Calculated properties

PtRh₂(0 0 1) surface (space group I4/mmm), 11.5 Å thick layer by PBEsol → density of states within about 0.2 eV of the Fermi energy 1.770 states/eV per atom
Ni₃Co(1 1 0) surface (space group P4/mmm), 5.2 Å thick layer by optPBE-vdW → density of states within about 0.2 eV of the Fermi energy 1.567 states/eV per atom, spin polarization around the Fermi energy -75.52 %, highest spin moment of any atom 1.861 Bohr magnetons
Y2Rh3Si (space group P63/mmc), (10-10) surface, 9.5 Å film by r2SCAN+SOC → density of states within about 0.2 eV of the Fermi energy 0.648 states/eV per atom
WCr3 (space group Fm-3m), (110) surface, 8.2 Å film by PBEsol → density of states within about 0.2 eV of the Fermi energy 1.024 states/eV per atom